Simulation summary

| crystal | symmetry | system | method | remark | net moment [μB/atom] |
|---|---|---|---|---|---|
| orthorhombic Ni5Cr | Cmmm, orthorhombic | - | DFT-LDA | - | 0.23 |
| monoclinic H4FeO2Br2 | C2/m, monoclinic | - | r2SCAN meta-GGA | - | 0.44 |
| hexagonal Co3YB2 | P6/mmm, hexagonal | keeping the ScCo3B2 lattice | PBEsol+SOC | doubtful | 0.00 |
| orthorhombic Ru3Fe3NbTa2Ti3 | Cmm2, orthorhombic | - | GGA-PBEsol | - | 0.18 |
| TaMoS3Te | P3m1 | +2% biaxial strain in the (0001) plane, other dimensions held | DFT-LDA | - | 0.00 |
| cubic Ir4MnEr | F-43m, cubic | keeping the ErMnCo4 lattice | GGA-PBEsol | - | 1.15 |
| tetragonal Au4MnSc | P4/mmm, tetragonal | - | HSE06 hybrid DFT | - | 0.68 |
| PtNi5 | P4/mmm | on the lattice of CoNi5 | HSEsol | doubtful: the cell isn't fully relaxed | 0.73 |